Simulation summary

Al6C3N2 (space group R-3m, rhombohedral), Ir_Al center (next to 1 N), site fraction 1/24 by r²SCAN (remark: doubtful: the moment doesn't fit the electron count, so bands are partly filled on this k-mesh) => M_tot per cell 0.995 Bohr magnetons, maximum local spin moment 0.312 Bohr magnetons
Ta4V5WC5 (space group P3m1, trigonal) by PBEsol => DOS near EF (about ±0.4 eV) 0.466 states/eV per atom, Hill shear modulus 139.2 GPa, VRH Young's modulus 353.0 GPa, elastic stiffness coefficient c11 492.7 GPa, elastic stiffness coefficient c12 142.3 GPa, elastic stiffness coefficient c13 129.4 GPa
Zr2V3Pt (space group P63/mmc, hexagonal) by HSE06 => calculated E_gap 0.00 eV
Ni9In2Sb (space group P4/mmm), neutral Ni vacancy (site 4 of 4), 48-atom cell by SOGGA => DOS near EF (about ±0.4 eV) 1.137 states/eV per atom
ZnInSn (space group F-43m), (110) surface, 9.3 Å film by HSE06 => E_vac − EF 4.08 eV
In5CP2N2 (space group C2/m, monoclinic) by v2-sregTM => DOS near EF (about ±0.4 eV) 0.423 states/eV per atom
CsPbTlBr6 (space group P312, trigonal), (11-20) face, 15.1 Å thick film by r²SCAN => mean distance to the closest neighbouring atom 2.840 Å, distance between the top and bottom atomic planes of the slab 13.92 Å, closest atom–atom distance 2.550 Å
Ti4Cu3Ag3 (space group Amm2, orthorhombic) by HISS (remark: not the ground state) => net magnetic moment μ 0.51 μB/atom
Ni6SiS2 (space group I4mm, tetragonal) by PBEsol => DOS near EF (about ±0.2 eV) 0.572 states/eV per atom, Hill shear modulus 71.78 GPa, VRH Young's modulus 189.0 GPa, elastic stiffness coefficient c11 248.1 GPa, elastic stiffness coefficient c12 135.3 GPa, elastic stiffness coefficient c13 124.1 GPa
Sb2Se2Te (space group R3m) by rev-vdW-DF2 => calculated largest energy gap near the Fermi level 0.308 eV, calculated E_gap (HOMO-LUMO) 0.308 eV
MoAl4 (space group I4/m, tetragonal) by r²SCAN => DOS near EF (about ±0.2 eV) 0.478 states/eV per atom
ScSbO4 (space group P21/c, monoclinic) by r2SCAN+D3(BJ) => calculated minimum direct band gap 3.064 eV
ZrPd2Sb (space group P63/mmc, hexagonal), Vac_Pd^{0} center, cell size N_atoms = 32 by r2SCAN+SOC => DOS near EF (about ±0.4 eV) 0.469 states/eV per atom
MgCd3Po4 (space group I-42m), Ag substituting for Mg, 1 in 4 by r²SCAN => a-axis length 6.744 Å, c 13.33 Å, doped-site bond distance d_avg, averaged over the 4 nearest neighbours 2.851 Å, relative variation of the volume per atom -0.419 %
Sr2Sc2O5 (space group C2/m), neutral O interstitial, 36-atom cell, from the pure elements by PBEsol => defect formation energy -0.35 eV
Cs2PbTe2 (space group C2/c, monoclinic), I_Te center, site fraction 1/12 by HSE06 => calculated largest energy gap near the Fermi level 0.872 eV, calculated E_gap (HOMO-LUMO) 0.872 eV, M_tot per cell 1 Bohr magnetons, maximum local spin moment 0.283 Bohr magnetons
Ir8Te5S7 (space group P1, triclinic) by PBEsol => calculated E_gap 0.00 eV
ScPd5In2 (space group I4/mmm, tetragonal), N_i^{0} center, vs. pure elements, 32 atoms/cell by SCAN+rVV10 (remark: doubtful: it includes the strain energy of another functional's geometry) => defect formation energy 0.72 eV
TaSn2SSe5 (space group Cm, monoclinic), 2D sheet, layer count 2 by rev-vdW-DF2 => calculated E_gap 0.00 eV
HfTe2Cl2 (space group C2/m, monoclinic) by PBEsol => a-axis length 6.527 Å, lattice parameter b 12.71 Å, c 7.179 Å, mass per unit volume 6.311 g/cm^3, mean distance to the closest neighbouring atom 2.620 Å, interaxial angle β in the conventional cell 116.9 °
Hf5Ru4Co (space group P4/mmm, tetragonal), (101) face, 6.3 Å thick film by HSE06 => calculated E_gap 0.00 eV
SiSe2 (space group P-4m2), sheet, 2 layers by SCAN+rVV10 => average electron effective mass 0.24 m_e
beta-lead dioxide, C_O center, site fraction 1/16 by optB86b-vdW => calculated E_gap (HOMO-LUMO) 0.000 eV
YPt3P (space group Pm, monoclinic), As_P center, site fraction 1/6 by PBEsol => substitution energy E_sub 1.07 eV